Computed values

r2SCAN+rVV10 predicts that a single Ru adatom on Cu(111) with Pb in a quarter of its top layer (remark: this method missed its lab check on metal adatoms; functionals disagree on its spin; the added element's arrangement is assumed; one such structure, met by chance) has an adsorption energy relative to the gas-phase atom after incorporation into or restructuring of the surface of -5.353 eV.